Calculated properties

AgCo2 (P-3m1, no. 164); DFT (r2SCAN) (remark: without LO-TO splitting); top optical phonon: 260 cm⁻¹
MgPtO2 (R-3m, no. 166); SevenNet-0 (machine-learned potential) (remark: without LO-TO splitting); top optical phonon: 581 cm⁻¹
BP (boron phosphide), 2D sheet; MACE-MPA-0+D3(BJ) (machine-learned potential) (remark: without LO-TO splitting); top optical phonon: 634 cm⁻¹
TiInO3 (R3c); PET-OMat-S (machine-learned potential) (remark: without LO-TO splitting); top optical phonon: 613 cm⁻¹